Calculated properties

Task: estimate the LAK on r2SCAN geometries result for β-Ga2O3 (C2/m) with Pb on 4.17% of the Ga sites (1.6×10²¹ cm⁻³) (periodic array of neutral dopants, site beside 6 O, at the undoped r2SCAN lattice, site symmetry m, no spin-orbit coupling) (remark: not checked against measurements; another form is close in energy, and other methods may prefer it; the conduction band edge is ill-defined).
Answer: majority-spin energy shift due to doping of the lowest-lying state of the split conduction band bottom -1.303 eV, percentage spectral weight in the lowest-lying majority-spin level of the split conduction band bottom 42 %, majority-spin energy shift due to doping of the second-lowest-lying level of the split conduction band bottom 0.584 eV and spectral weight of the second-lowest CBM-derived level (majority spin) 57 %